* gaseous GeH2(PMe3)⁻, doublet, in loosely held pieces, anion of: dihydrido(trimethylphosphine)germanium: ωB97X-D3(BJ) (remark: the ion is at best metastable) smallest Ge–H separation 1.613 angstrom, Ge–P interatomic distance 4.685 angstrom
* gaseous GeH3(NH2)⁺, doublet, cation of: aminogermane: ωB97X-D3(BJ) distance from the Ge centre to the nearest ligand H atom 1.517 angstrom, longest Ge(center)–H(ligand) distance 1.524 angstrom, Ge–N interatomic distance 1.978 angstrom, minimum H-Ge-H angle 116 °, ∠(H–Ge–H)_max 118 °, narrowest H–Ge–N angle 98 °
* gaseous GeH3(NEt2), name: (diethylamino)germane: ωB97X-D3(BJ) distance from the Ge centre to the nearest ligand H atom 1.537 angstrom, longest Ge(center)–H(ligand) distance 1.548 angstrom, Ge–N interatomic distance 1.841 angstrom, minimum H-Ge-H angle 108 °, ∠(H–Ge–H)_max 110 °, narrowest H–Ge–N angle 106 °
* gaseous GeH3(OiPr): PBE0-D3(BJ) shortest center-to-ligand Ge-H distance 1.522 angstrom, largest Ge-H separation between central Ge and a ligand H 1.533 angstrom, Ge-O internuclear separation (center-ligand) 1.775 angstrom, intrinsic atomic orbital (IAO) charge of the central Ge atom 0.74 e, q(Ge) of the central atom from Bader analysis 1.68 e
* gaseous GeH2(NMe2)⁻, singlet, anion of: (dimethylamido)dihydridogermanium: ωB97X-D3(BJ) distance from the Ge centre to the nearest ligand H atom 1.610 angstrom, longest Ge(center)–H(ligand) distance 1.634 angstrom, Ge–N interatomic distance 1.952 angstrom, angle subtended at Ge by two H atoms 93 °, narrowest H–Ge–N angle 95 °, maximum bond angle θ(H-Ge-N) 96 °
* gaseous GeH3(OMe), name: methoxygermane: ωB97X-D3(BJ) distance from the Ge centre to the nearest ligand H atom 1.528 angstrom, longest Ge(center)–H(ligand) distance 1.539 angstrom, Ge–O interatomic distance 1.779 angstrom, minimum H-Ge-H angle 110 °, ∠(H–Ge–H)_max 112 °, narrowest H–Ge–O angle 105 °
* gaseous GeH3Br⁻, doublet, anion of: bromogermane: ωB97X-D3(BJ) distance from the Ge centre to the nearest ligand H atom 1.558 angstrom, longest Ge(center)–H(ligand) distance 1.603 angstrom, Ge–Br interatomic distance 2.840 angstrom, narrowest Br–Ge–H angle 96 °, maximum bond angle θ(Br-Ge-H) 151 °, minimum H-Ge-H angle 102 °
* gaseous GeH2MeCl⁻, doublet, anion of: chloro(methyl)germane: ωB97X-D3(BJ) (remark: the ion is at best metastable) distance from the Ge centre to the nearest ligand H atom 1.563 angstrom, longest Ge(center)–H(ligand) distance 1.620 angstrom, Ge–C interatomic distance 1.984 angstrom, Ge–Cl interatomic distance 2.690 angstrom, ∠C–Ge–Cl 91 °, narrowest C–Ge–H angle 102 °